Task: estimate the r2SCAN+SOC result for a (11-20)-oriented trigonal C4 Hf1 Si2 W1 surface [P3m1, #156] (d_slab = 8.0 Å) (remark: doubtful: it includes the strain energy of another functional's geometry).
Answer: γ_surf 1.64 J m-2

Q: What does HSE06 hybrid DFT give for a neutral vacancy on the Sr sublattice in cubic Au1 Bi1 Sr1 [F-43m, #216] (calculated in a cell of 24 atoms)?
A: The density of states N(E) averaged over approximately EF ± 0.4 eV is 0.307 states/eV per atom.